When zinc diffusion in bulk face-centered cubic aluminum is calculated with RPBE (remark: the same calculation in r2SCAN missed its lab check), the migration barrier of the pair of substitutional Zn and a vacancy on Al sites is 0.57 eV.